| formula | case | method | remark | ΔE$_{FS}$ of a substitutional solute, bulk CoSi$_{2}$ site to CoSi$_{2}$ fracture surface (negative if bound) [eV] |
|---|---|---|---|---|
| CoSi$_{2}$(111) (Si-terminated)/WC-type TaN(0001) (N-terminated) CSL interface with Ru in place of Co | one impurity atom per 0.86 nm², near-coincidence match of 7:12 surface cells, in-plane rotation 10.9°, misfit accommodated by straining TaN -2.2% and -2.2% | r2SCAN meta-GGA | not checked against measurements; an idealized interface, with no sites tried inside the TaN; a lower structure may exist; the clean interface may be only metastable; the conductor would break within itself first; the fracture surfaces are metastable | -0.54 |